{"formula": "Al6N5P", "sg": "No. 156", "case": "on the lattice of Ga6N5P", "xc": "GGA-PBEsol", "density of states within about 0.4 eV of the Fermi level [states/eV per atom]": 0.085}
{"formula": "Mn2Sb", "sg": "No. 129", "case": "spins alternating (110) planes", "xc": "WC", "density of states within about 0.2 eV of the Fermi level [states/eV per atom]": 0.774, "spin polarisation near the Fermi level [%]": 19.09, "largest spin moment on one atom [μB]": 3.097, "experimental value": "Mn2Sb (Cu2Sb type, P4/nmm): ordered moment 2.1 μB (for Mn, Mn1 site, antiparallel to Mn2)"}
{"formula": "In4Se3S", "sg": "No. 156", "xc": "PBE+D3", "theoretical band gap [eV]": 0.31}
{"formula": "SiO2", "sg": "No. 46", "case": "+0.75% biaxial strain in the (100) plane", "xc": "GGA-PBE", "remark": "doubtful", "hole mass (harmonic mean over directions) [m_e]": 4.288}
{"formula": "Sr2TiFeO6", "sg": "No. 225", "xc": "AM05", "remark": "doubtful", "density of states within about 0.2 eV of the Fermi level [states/eV per atom]": 0.346, "spin polarisation near the Fermi level [%]": -92.91, "largest spin moment on one atom [μB]": 1.587}
{"formula": "HfNbTi2O8", "sg": "No. 89", "xc": "revTPSS", "remark": "doubtful", "density of states within about 0.4 eV of the Fermi level [states/eV per atom]": 0.297, "spin polarisation near the Fermi level [%]": 63.84}
{"formula": "ZrPt2SeTe5", "sg": "No. 156", "xc": "HSE06 hybrid DFT", "theoretical band gap [eV]": 0.00}
{"formula": "SrRuO3", "sg": "I4/mcm", "xc": "GGA-PBE", "lattice constant a [Å]": 5.554, "lattice constant c [Å]": 8.031, "density [g/cm³]": 6.346, "mean distance to the nearest neighbour [Å]": 2.113, "shortest distance from Ru to its first shell of neighbours [Å]": 1.997, "longest distance from Ru to its first shell of neighbours [Å]": 2.008, "experimental value": "SrRuO3 (orthorhombic, Pnma): density 6.484 g/cm³"}
{"formula": "MnP", "sg": "No. 194", "xc": "SevenNet-0 (machine-learned potential)", "energy of formation [eV/atom]": -0.50, "experimental value": "MnP (CoP type): formation enthalpy -0.499 eV/atom (298 K)"}
{"formula": "HfZr2VO8", "sg": "No. 38", "xc": "WC", "density of states within about 0.4 eV of the Fermi level [states/eV per atom]": 0.177, "spin polarisation near the Fermi level [%]": 99.82, "largest spin moment on one atom [μB]": 1.009}
{"formula": "Hf2ZrS5Se", "sg": "No. 156", "case": "+1.5% biaxial strain in the (0001) plane", "xc": "r2SCAN+D3(BJ)", "volume [Å³/atom]": 23.4}
{"formula": "InN", "sg": "No. 225", "case": "on the lattice of PrN", "xc": "GGA-PBE", "bulk modulus [GPa]": 39, "experimental value": "unstrained InN (wurtzite, P63mc): bulk modulus 144 GPa (X-ray diffraction)"}
{"formula": "Li3Sn2Bi2", "sg": "No. 12", "xc": "PBEsol+SOC", "density of states within about 0.2 eV of the Fermi level [states/eV per atom]": 0.394}
{"formula": "IrPtNi6Si8", "sg": "Pm", "xc": "r2SCAN meta-GGA", "theoretical band gap [eV]": 0.00}
{"formula": "Bi2SeTe2", "case": "freestanding sheet, -1% uniaxial strain in its plane, at right angles to a shortest lattice vector", "xc": "GGA-PBE", "mean distance to the nearest neighbour [Å]": 3.037, "height between the outermost atoms [Å]": 7.467, "shortest distance from Bi to its first shell of neighbours [Å]": 2.893, "longest distance from Bi to its first shell of neighbours [Å]": 3.278, "transverse strain in the plane [%]": 0.292}
{"formula": "YAl3N4", "sg": "Pm-3m", "case": "on the lattice of ScAl3N4", "xc": "GW (G0W0 from PBE)", "theoretical band gap [eV]": 2.72}
{"formula": "Fe6GaSn", "sg": "P-6m2", "xc": "SevenNet-l3i5 (machine-learned potential)", "remark": "without LO-TO splitting", "top optical phonon [cm-1]": 236}
{"formula": "HgFe5O8", "sg": "I-4m2", "xc": "PBE+U", "largest spin moment on one atom [μB]": 4.290}
{"formula": "Mn6PtAl2", "sg": "P-62m", "xc": "PET-OMat-S (machine-learned potential)", "lowest optical phonon at the zone centre (negative if imaginary) [cm⁻¹]": -54.25}
{"formula": "HfGe2SiO8", "sg": "No. 47", "xc": "GGA-PBEsol", "volume [Å³/atom]": 9.9}
{"formula": "NaScF4", "sg": "P-6", "case": "+2% biaxial strain in the (11-20) plane, other dimensions held", "xc": "r2SCAN meta-GGA", "mean distance to the nearest neighbour [Å]": 2.196, "shortest distance from F to its first shell of neighbours [Å]": 2.142, "longest distance from F to its first shell of neighbours [Å]": 2.752}
{"formula": "Ba2TiSnO6", "sg": "No. 38", "xc": "MACE-MPA-0 (machine-learned potential)", "volume [Å³/atom]": 14.1}
{"formula": "InGaO3", "sg": "No. 155", "case": "-1.5% biaxial strain in the (11-20) plane, other dimensions held", "xc": "GGA-PBE", "mean electron mass [m_e]": 0.18}
{"formula": "HfIn", "sg": "No. 221", "xc": "AM05", "density of states within about 0.2 eV of the Fermi level [states/eV per atom]": 1.243, "mean Fermi velocity [10⁵ m/s]": 3.799}